La$_{3}$Cu$_{2}$Sn$_{4}$ [C2/m, #12], (100)-plane biaxial strain: +1% | r²SCAN | N(E) within ~0.2 eV of E$_{F}$ 0.423 states/eV per atom | strain energy per atom 2.537 meV per atom | mean in-plane stress σ$_{∥}$ (positive = tensile) 1.483 GPa
Mo7Ni [Im-3m], on the lattice of Ta7Ni | r²SCAN | N(E) within ~0.2 eV of E$_{F}$ 0.873 states/eV per atom | highest spin magnetic moment among all atomic sites 0.000 μ_B
CN [F-43m] | TPSS | N(E) within ~0.2 eV of E$_{F}$ 0.591 states/eV per atom | Fermi velocity averaged over the Fermi surface 6.061 10⁵ m/s
Y2CuGe6 [Amm2] | GGA-PBEsol | N(E) within ~0.2 eV of E$_{F}$ 0.223 states/eV per atom